Simulation summary

compound, symmetry, system, theory, remark, largest local spin magnetic moment μ_spin [μ_B], experiment
Cs₃FTe, "Pm3̄m, no. 221", "As substitutional on Te, 1/7 substitution", DFT (PBE), doubtful, 0.731, -
F₅VZn, "C2/c, no. 15", -, DFT (PBEsol), -, 1.810, -
cobalt(II) chloride, -, atomically thin sheet, DFT (PBE), -, 2.570, -
B2 CoFe, -, -, DFT (PBEsol), -, 2.694, "ordered moment = 2.8 μB (for Fe, ordered alloy, approximate, neutron diffraction and magnetization)"
ClCr₂I₅, -, atomically thin sheet, revPBE, -, 3.377, -
I₆Na₂Re, "R3̄, no. 148", "atomically thin sheet, 1 ML", PBE0@PBE, -, 2.198, -
zinc-blende ZnSe, -, "In substitutional on Zn, 1/16 substitution", DFT (PBEsol), -, 0.187, -
CoF₄Li(010), "P2₁/c, no. 14", 9.6 Å thick, hybrid DFT (HSE06), not the ground state, 3.160, -